DFT results

compound; functional; remark; Gibbs energy of reaction at 400 °C and 1 bar [kJ/mol]
the gas-phase oxidative addition IrCl(CO)2 + SiH2Cl2 → IrH(SiHCl2)Cl(CO)2; ωB97M-V//ωB97X-D3(BJ); this method missed its lab check on transition metals' reaction enthalpies; -23.8